r2SCAN+U shifted to the HSE06 gap gives Na₃Fe₅O₉ (sodium iron oxide) (space group C2/c) a refractive index in the long-wavelength limit of 1.95, an optical dielectric constant of 3.79, a refractive index at 589 nm of 2.02, a birefringence Δn at long wavelengths of 0.048, a double refraction for 589 nm light of 0.057 and a νd of 17. r2SCAN+U+rVV10 shifted to the HSE06 gap predicts that Li2CaMnCl8 (space group P-1) has a refractive index in the long-wavelength limit of 2.00, an optical dielectric constant of 4.02, a refractive index at 589 nm of 2.19, a birefringence Δn at long wavelengths of 0.052, a double refraction for 589 nm light of 0.207 and a direct absorption onset at α = 1 μm⁻¹ of 1.72 eV.